Computed values

With learned potential, on a structure that it relaxed and DFT didn't, we obtain for the (010) surface of Li3OsO4 (P2/c) an E<sub>ads</sub>(H) (MLIP relaxation and energy) of -0.76 eV.

Calculations on KTl (P6<sub>3</sub>/mmc) with r2SCAN meta-GGA yield a magnetic moment per atom of 0.00 μB/atom.

With DFT (PBEsol), we obtain for Y<sub>2</sub>Pt<sub>3</sub>Si (P-1) (compare: mixture) a volume V from the PBE functional revised for solids (PBEsol) of 18.73 Å^3/atom and a PBEsol formation energy of -1.190 eV atom⁻¹.

Calculations on Ba3Zr4O11 (Cmmm) with r2SCAN meta-GGA yield a formation energy of -3.58 eV atom⁻¹.